Simulation summary

## single gas-phase pair of neutral Br and Y atoms, lowest electronic state found
scalar-relativistic r²SCAN results
HOMO eigenvalue at an interatomic distance of 1.3 Å: -3.24 eV
HOMO eigenvalue at an interatomic distance of 1.4 Å: -3.29 eV
HOMO eigenvalue at an interatomic distance of 1.5 Å: -3.71 eV
HOMO eigenvalue at an interatomic distance of 1.6 Å: -3.63 eV
HOMO eigenvalue at an interatomic distance of 1.8 Å: -3.63 eV
HOMO eigenvalue at an interatomic distance of 2 Å: -3.75 eV

## gas-phase ion-pair formation e⁻ + SiMe2(SiH3) → SiMe(SiH3)⁺ + CH3⁻ + e⁻
PBE0-D3(BJ)//ωB97X-D3(BJ) results
remark: not checked against measurements
0 K thermochemical threshold energy: 10.59 eV